Q: What does r²SCAN give for Pt2Ga2Ge [P63/mmc]?
A: The formation energy from the elements is -0.56 eV atom⁻¹.

Task: estimate the r²SCAN+U result for cubic RbFeO2 (rubidium iron oxide) [Fd-3m].
Answer: formation energy from the elements -1.69 eV atom⁻¹